Simulation summary

Task: estimate the PBEsol result for neutral antisite Te on the Pb sublattice (Te_Pb) in PbSnTe₂ (R-3m) (28-atom cell) (remark: doubtful).
Answer: total spin magnetic moment of the cell 0.009 μB

Q: What does PBE0 give for a neutral Cs-site vacancy (V_Cs) in ordered Cs₀.₂₅K₀.₇₅I₀.₂₅Br₀.₇₅ (Pm-3m) (32-atom cell)?
A: The total spin magnetic moment of the cell is 1 μB.

Task: estimate the LDA result for an O dopant on a N site (O_N) (next to 1 Ge and 2 Si) in ordered Ge₀.₅Si₂.₅N₄ (I-4) (1 in 16).
Answer: total spin magnetic moment of the cell 1 μB and largest atomic spin magnetic moment 0.626 μB

Task: estimate the BLYP result for neutral antisite Li on the Nb sublattice (Li_Nb) (site 1 of 2) in ordered Na₀.₅Li₀.₅NbO₃ (R3) (40-atom cell).
Answer: total spin magnetic moment of the cell 4 μB and largest atomic spin magnetic moment 0.655 μB

Q: What does r²SCAN give for a Cl dopant on a S site (Cl_S) (next to 3 Mo) in ordered W₀.₅Mo₀.₅SSe (P3m1) (under -1.5% of biaxial strain in the (0001) plane, 1 in 8) (remark: doubtful)?
A: The total spin magnetic moment of the cell is 0.126 μB and the largest atomic spin magnetic moment is 0.036 μB.

Task: estimate the PBE result for a neutral H-site vacancy (V_H) (site 2 of 3) in CsLiH₄SO₅ (Cm) (24-atom cell).
Answer: total spin magnetic moment of the cell 1 μB and largest atomic spin magnetic moment 0.230 μB

Task: estimate the vdW-DF result for a Sb dopant on a Mo site (Sb_Mo) (site 4 of 4) in ordered MoSSe₀.₅Te₀.₅ (P3m1) (1 in 12) (remark: doubtful).
Answer: total spin magnetic moment of the cell 0.166 μB and largest atomic spin magnetic moment 0.137 μB

Q: What does r²SCAN give for an Al dopant on a Se site (Al_Se) in K₂CdSe₂O₆ (R-3m) (1 in 8)?
A: The total spin magnetic moment of the cell is 1 μB and the largest atomic spin magnetic moment is 0.274 μB.

Task: estimate the PBE+D3(BJ) result for a neutral F-site vacancy (V_F) in hexagonal H₄NF (36-atom cell).
Answer: total spin magnetic moment of the cell 0.958 μB and largest atomic spin magnetic moment 0.270 μB

Q: What does PBE give for Pt substituting for Fe in MnFe2Al (Immm) (under +0.75% of biaxial strain in the (100) plane ({110} on the underlying cubic axes), 1 in 16)?
A: The total spin magnetic moment of the cell is 0.054 μB and the largest atomic spin magnetic moment is 2.392 μB.

Task: estimate the PBE result for a Li dopant on a Mg site (Li_Mg) in ordered Mg₀.₅Zn₀.₅O (P3m1) (1 in 9) (remark: doubtful: the moment doesn't fit the electron count, so bands are partly filled on this k-mesh).
Answer: total spin magnetic moment of the cell 0.657 μB and largest atomic spin magnetic moment 0.074 μB

Q: What does r²SCAN give for neutral antisite Li on the In sublattice (Li_In) in beta-NaFeO2-type LiInSe₂ (32-atom cell) (remark: doubtful: the moment doesn't fit the electron count, so bands are partly filled on this k-mesh)?
A: The total spin magnetic moment of the cell is 1.284 μB and the largest atomic spin magnetic moment is 0.164 μB.

Task: estimate the PBE result for a Sb dopant on a Si site (Sb_Si) in low quartz (SiO₂) (1 in 9).
Answer: total spin magnetic moment of the cell 1 μB and largest atomic spin magnetic moment 0.505 μB

Q: What does PBEsol give for a neutral Y vacancy in Y2ScAlO6 (R-3) (40-atom cell)?
A: The total spin magnetic moment of the cell is 2.982 μB and the largest atomic spin magnetic moment is 0.331 μB.

Task: estimate the r²SCAN result for a Sb dopant on a Ge site (Sb_Ge) in GeSiN₂O (P1) (1 in 7).
Answer: total spin magnetic moment of the cell 1 μB and largest atomic spin magnetic moment 0.234 μB

Task: estimate the r²SCAN result for a Nb dopant on a Mo site (Nb_Mo) in Na₂MoO₄ (Fd-3m) (1 in 8).
Answer: total spin magnetic moment of the cell 1 μB and largest atomic spin magnetic moment 0.203 μB

Q: What does PBE give for a neutral Zn-on-Sn antisite in normal spinel Zn2SnO4 (Fd-3m) (28-atom cell) (remark: doubtful)?
A: The total spin magnetic moment of the cell is 0.266 μB and the largest atomic spin magnetic moment is 0.025 μB.

Q: What does r²SCAN+rVV10 give for neutral antisite Al on the As sublattice (Al_As) in ordered AlP₀.₅As₀.₅ (R3m) (under +1.2% of biaxial strain in the (0001) plane ({111} on the underlying cubic axes), 28-atom cell)?
A: The total spin magnetic moment of the cell is 2 μB and the largest atomic spin magnetic moment is 0.168 μB.

Task: estimate the PBE result for a vanadium dopant on a Hf site (site 2 of 2) in ordered Hf₀.₇₅Zr₀.₂₅O₂ (Pmm2) (1 in 6).
Answer: total spin magnetic moment of the cell 1 μB and largest atomic spin magnetic moment 0.928 μB

Task: estimate the MS2 result for a P dopant on an O site (P_O) (next to 2 Zr) in ordered PbZr₀.₅Ti₀.₅O₃ (Pmm2) (8.33% P) (remark: doubtful).
Answer: total spin magnetic moment of the cell 0.998 μB

Q: What does PBE give for a Sb dopant on a Zn site (Sb_Zn) in smithsonite (ZnCO₃) (R-3c) (1 in 8)?
A: The total spin magnetic moment of the cell is 1 μB and the largest atomic spin magnetic moment is 0.217 μB.

Task: estimate the LDA result for a neutral Al vacancy (site 3 of 5) in Al5PAs4 (Cm) (30-atom cell) (remark: doubtful).
Answer: total spin magnetic moment of the cell 0.996 μB

Q: What does HSE06 give for a Ta dopant on a W site (Ta_W) in ordered W₀.₅Mo₀.₅O₃ (P4cc) (1 in 4) (remark: doubtful: a missing or small moment may come from starting with too little spin, or none)?
A: The total spin magnetic moment of the cell is 0.004 μB and the largest atomic spin magnetic moment is 0.001 μB.

Q: What does PBE give for a Ti dopant on a Sc site (Ti_Sc) (site 1 of 2) in ordered Sc₀.₆In₀.₄N (C2/m) (11.1% Ti) (remark: doubtful)?
A: The total spin magnetic moment of the cell is 0.406 μB and the largest atomic spin magnetic moment is 0.222 μB.

Task: estimate the PBEsol result for a neutral H-site vacancy (V_H) (next to 2 Cs and 4 Rb) in ordered Cs₀.₂₅Rb₀.₇₅H (Pm-3m) (32-atom cell).
Answer: total spin magnetic moment of the cell 1 μB and largest atomic spin magnetic moment 0.018 μB

Q: What does PBEsol give for a neutral Sb vacancy in AlSb (F-43m) (32-atom cell) (remark: doubtful)?
A: The total spin magnetic moment of the cell is 0.333 μB and the largest atomic spin magnetic moment is 0.049 μB.

Q: What does PBE give for a neutral H interstitial in PbAl2S4 (Cccm) (28-atom cell)?
A: The total spin magnetic moment of the cell is 1 μB and the largest atomic spin magnetic moment is 0.158 μB.

Task: estimate the PW91 result for a neutral Cu interstitial in Ag10SbPS8 (Cm) (40-atom cell).
Answer: total spin magnetic moment of the cell 0.929 μB and largest atomic spin magnetic moment 0.310 μB

Task: estimate the PBEsol result for a neutral F-site vacancy (V_F) in K₂TiF₆ (P-3m1) (27-atom cell).
Answer: total spin magnetic moment of the cell 1 μB and largest atomic spin magnetic moment 0.341 μB

Task: estimate the PBEsol result for an Y dopant on a Hf site (Y_Hf) in HfO₂ (P4₂/nmc) (1 in 8).
Answer: total spin magnetic moment of the cell 0.989 μB and largest atomic spin magnetic moment 0.067 μB

Q: What does PBE give for a neutral Ga vacancy (site 3 of 3) in In2Ga3AlP6 (P1) (24-atom cell) (remark: doubtful)?
A: The total spin magnetic moment of the cell is 0.210 μB and the largest atomic spin magnetic moment is 0.049 μB.

Task: estimate the PBEsol result for a vanadium dopant on a Ti site (site 1 of 3) in Ti₃HfCN₃ (R3m) (under +4.5% of biaxial strain in the (0001) plane, 1 in 12) (remark: doubtful).
Answer: total spin magnetic moment of the cell 0.849 μB and largest atomic spin magnetic moment 0.918 μB